Crystal  Symmetry  Case  Method  Remark  Result
Be4B  P4/nmm  -  r2SCAN  -  DOS near E_F (about ±0.2 eV) 0.083 states/eV per atom
LaCo₂Ga₅  Immm  -  PBEsol  -  DOS near E_F (about ±0.2 eV) 0.525 states/eV per atom
ZrTaSi  P4/nmm  (100) surface, 7.6 Å film  vdW-DF3-opt2  -  DOS near E_F (about ±0.2 eV) 1.005 states/eV per atom
MgPd₆Ga₈  R-3  (10-11) surface, t_film = 11.8 Å  PBEsol  -  DOS near E_F (about ±0.2 eV) 0.305 states/eV per atom
Ba₂N₂At  C2/c  -  rev-vdW-DF2  -  DOS near E_F (about ±0.2 eV) 0.446 states/eV per atom
BaYCo₄P₄  P4/mmm  -  PBEsol  -  DOS near E_F (about ±0.2 eV) 0.745 states/eV per atom; shear modulus (VRH average) 74.07 GPa; Hill Young's modulus E_H 184.9 GPa; elastic stiffness constant C11 248.9 GPa; elastic stiffness constant C12 65.86 GPa; elastic stiffness constant C13 82.52 GPa
BaBi3  Pm-3m  (311) surface, 9.1 Å film  HSE12s  doubtful  DOS near E_F (about ±0.2 eV) 0.358 states/eV per atom
Ru₂RhAl₃  P4/mmm  (110) surface, t_film = 4.2 Å  WC  -  DOS near E_F (about ±0.2 eV) 1.123 states/eV per atom